With B3LYP-D4/C-PCM with no outer waters, we obtain for [Hf(C₅H₉NO₂)(OH)₄(H₂O)] in aqueous solution (octahedral, singlet, ligand bound by 1 carboxyl O, protonated at amine N; ligand, in any protonation state: L-prolinate) a hafnium–carboxyl oxygen bond length of 2.277 angstrom, a shortest Hf–OH bond length of 2.034 angstrom, a maximum Hf–O bond length to a hydroxide ligand of 2.047 angstrom and a Hf–OH2 bond length of 2.370 angstrom.